Calculated properties

HCOOH adsorption complex on hydroxylated rutile SnO2(110) (4.7 terminal OH/nm², 4.7 bridging OH/nm²), molecular adsorption, coverage 0.78 nm⁻²
functional: r2SCAN+rVV10
shortest hydrogen bond (O-H···O, from the adsorbate's H to the acceptor): 1.38 Å
largest change in O-H bond length on adsorption: 0.103 Å
largest change in C-O bond length on adsorption: -0.046 Å
largest change in C-H bond length on adsorption: 0.001 Å

EtSH adsorbed on AlN(10-10), with one F on each top Al and one H on each top N, molecular adsorption, coverage 1.08 nm⁻²
functional: r2SCAN+rVV10
shortest hydrogen bond (N-H···S, from the surface's H to the acceptor): 2.59 Å